formula & space group & case & theory & vacuum work function [eV] \\
\hline
Sc3SnB & Pm-3m & (111) face, terminated by half a layer of B over Sc3Sn & r2SCAN & 4.16 \\
YPt2B & P6222 & (10-11) face, terminated by Y over YPt & r2SCAN & 2.83 \\
Mn3Co & Immm & (011) face, terminated by Mn over Mn and Co & r2SCAN & 3.93 \\
Mg8AgZn2 & C2/m & (51-1) face, terminated by Zn over 2 Mg & r2SCAN & 3.75 \\
ScAlGe & Cmcm & (001) face, terminated by half a layer of Al over ScGe & r2SCAN & 4.13 \\
SrBe13 & Fm-3c & (100) face, terminated by 2 Be over 2 Be and 5 Be & r2SCAN & 4.89 \\
Mg(NO3)3 & Cc & (100) face, terminated by O over N & r2SCAN & 8.25 \\
Co8Pt3 & C2/m & (113) face, terminated by Co8Pt3 over Co8Pt3 & r2SCAN & 5.07 \\